First-principles data

As measured, CaO2 (I4/mmm) has a density of 3.23 g/cm³. With DFT (r2SCAN), we obtain for calcium dioxide [No. 15] a density ρ of 3.24 g/cm3, an energy above the lowest-energy combination of other phases of -5 meV atom⁻¹ and a cohesive energy E_c of 4.75 eV atom⁻¹.
With r2SCAN+rVV10, we obtain for Cs₂Ge₅Ni₃ [No. 166] a bulk modulus of 30 GPa.